Compound & Case & Theory & Hirshfeld spin population on the CH group & Hirshfeld spin population on the O atom that bears no H \\
\hline
gaseous Hthd⁺ & doublet, cation of: 2,2,6,6-tetramethyl-3,5-heptanedione (enol) & ωB97X-D3(BJ) & 0.59 & 0.14 \\
gaseous Hhfac⁺ & doublet, cation of: hexafluoroacetylacetone (enol) & ωB97X-D3(BJ) & 0.56 & 0.17 \\